First-principles data

Compound; Space group; Case; Theory; Surface energy γ [J/m²]
Sc4As3Se; Cmmm; (201) surface; DFT (r2SCAN); 0.67
TaV2C; P63/mmc; (10-12) surface; DFT (r2SCAN); 2.72